Calculated properties

r2SCAN gives C3Ge3Si2 in Pmm2 an average volume per atom of 14 Å3/atom. r²SCAN+D3(BJ)-ATM+SOC gives Cs2ThBr2I4 in C2/m an average volume per atom of 45 Å3/atom.